Simulation summary

DFT (LDA) predicts that PbHgSSe in P3m1 has an effective mass of electrons of 0.13 m_0.

DFT-PBEsol gives RuAs2 in Pnnm (on the lattice of RuP2) (remark: doubtful: the gap is so narrow that the bands may be inverted) an effective mass of electrons of 0.64 m_0.

PBE+D3 predicts that In2GaAlO6 in R3 (under an applied pressure of 8 GPa) has an effective mass of electrons of 0.23 m_0.

revTPSS gives an ultrathin sheet of Sc4Se3Te3 (remark: doubtful) an effective mass of electrons of 0.52 m_0.

DFT (LDA) gives W4S3Se5 in Cm (biaxially strained by -0.75% in the (100) plane) (remark: doubtful) an effective mass of electrons of 0.46 m_0.

DFT-PBEsol predicts that BaCaTi2O6 in P4/mmm (on the lattice of BaSrTi2O6) has an effective mass of electrons of 0.56 m_0.

GLLB-SC predicts that GaAlP2 in Pmc21 has an effective mass of electrons of 0.32 m_0.

r²SCAN+rVV10 gives HfSn2SiO8 in Cmm2 an effective mass of electrons of 0.34 m_0.

r²SCAN+rVV10 predicts that WMoO4 in P-6m2 has an effective mass of electrons of 0.63 m_0.

DFT (r2SCAN) predicts that K2TaSbO6 in P4/mmm has an effective mass of electrons of 0.25 m_0.

PBEsol+D3(BJ) predicts that As2STe2 in R3m (on the lattice of Sb2STe2) has an effective mass of electrons of 0.14 m_0.

In experiments on TiO2 (I41/amd), the electron mass is 1 m_e (anatase, smallest effective mass, slightly oxygen-deficient). mBJ gives anatase titania in I41/amd an effective mass of electrons of 0.84 m_0.

DFT (r2SCAN) gives lanthanum yttrium oxide in R-3c (remark: doubtful) an effective mass of electrons of 4.40 m_0.

DFT (r2SCAN) gives SrCa3Zn2N4 in Amm2 ((001) plane strained biaxially by +1.5%, remaining dimensions unchanged) (remark: doubtful) an effective mass of electrons of 1.30 m_0.

DFT-PBEsol predicts that Ge3Si3N8 in C2 has an effective mass of electrons of 0.36 m_0.

DFT-PBEsol gives YIn3O6 in R3 (in the unit cell of BiIn3O6) an effective mass of electrons of 0.24 m_0.

vdW-DF2 predicts that MgCd4ZnS6 in P3m1 (biaxially strained by +2.4% in the (10-10) plane) has an effective mass of electrons of 0.15 m_0.

DFT (LDA) predicts that SiSn in P3m1 (biaxially strained by -1% in the (0001) plane) has an effective mass of electrons of 0.19 m_0.

DFT (LDA) gives an ultrathin sheet of molybdenum disulphide (strained +2.4% along both in-plane axes) an effective mass of electrons of 0.39 m_0.

DFT-PBEsol predicts that In6P5As in C222 has an effective mass of electrons of 0.03 m_0.

WC predicts that an ultrathin sheet of Sn6MgZnO8 has an effective mass of electrons of 0.53 m_0.

RPBE gives Ba2SrSn3O9 in Cmmm an effective mass of electrons of 0.15 m_0.

DFT-PBE gives cesium lead trifluoride in Pm-3m (in the unit cell of CsCaF3) an effective mass of electrons of 0.35 m_0.

vdW-DF-cx gives SrBaZr2O6 in Amm2 (remark: doubtful) an effective mass of electrons of 0.48 m_0.

DFT-PBE predicts that CaZnO2 in R-3m has an effective mass of electrons of 0.32 m_0.

DFT (r2SCAN) predicts that CaHgOS in P63mc has an effective mass of electrons of 0.22 m_0.

DFT (r2SCAN) predicts that YAlBN3 in P3m1 has an effective mass of electrons of 0.26 m_0.

DFT-PBE gives InGa4Al3N8 in Cm (uniaxial ε_[001] = +3%, ε_⊥ = 0) an effective mass of electrons of 0.18 m_0.

DFT-PBEsol predicts that rhombohedral YOF in R-3m (-1.2% biaxial strain in the (0001) plane) has an effective mass of electrons of 1.31 m_0.

DFT-PBE gives LaLuAl2O6 in Pmma (Pmma atomic arrangement with 67% mixed pairs) an effective mass of electrons of 0.83 m_0.

DFT-PBE gives calcium cyanamide in R-3m (uniaxial strain ∥ [11-20]: +2.4%) an effective mass of electrons of 0.62 m_0.

DFT-PBEsol gives SnGe3O8 in Immm (-1.2% uniaxial strain along [010]) an effective mass of electrons of 0.21 m_0.